Calculated properties

Within transition-state theory on HSE06-D3(BJ)//r2SCAN+rVV10, the reaction SiHCl3(g) → SiCl3* + H* (dissociative adsorption; SiCl3 goes to the Si rest atom and H to the Si adatom) at an adatom and the nearest rest atom (bare Si and bare Si) on clean Si(111)-2×2 with adatoms (A_cell = 1.54 nm²) (remark: r2SCAN+rVV10 missed its lab check on barriers; a barrierless path may exist) is found to have a log10 of the reaction rate per free site (s⁻¹) from the gas phase at 1 Torr and 400 °C of 2.6, a log10 of the reaction rate per free site (s⁻¹) from the gas phase at 1 Torr and 600 °C of 2.4, a log10 of the reaction rate per free site (s⁻¹) from the gas phase at 1 Torr and 800 °C of 2.2, a log10 of the reaction rate per free site (s⁻¹) from the gas phase at 1 Torr and 1000 °C of 2.2, a log10 of the first-order rate constant in s⁻¹ for barrier crossing from the adsorbed state at 400 °C of 9.4 and a log10 of the first-order rate constant in s⁻¹ for barrier crossing from the adsorbed state at 600 °C of 9.9.